Calculated properties

DFT-PBEsol gives trigonal SiSn [P3m1] (remark: doubtful: the gap is so narrow that the bands may be crossed or inverted) a computed electronic band gap of 0.06 eV.

HSE06+D3 predicts that monoclinic CuNCO [P2_1/m] (ε_biax = +1.5% in the (001) plane, all other strains zero) has a computed electronic band gap of 4.51 eV.

DFT (LDA) predicts that tetragonal BiNiPt6 [P4/mmm] has a computed electronic band gap of 0.00 eV.

DFT-r2SCAN predicts that VBr3 [C2/m] (spins alternating (001) planes) has a computed electronic band gap of 0.42 eV.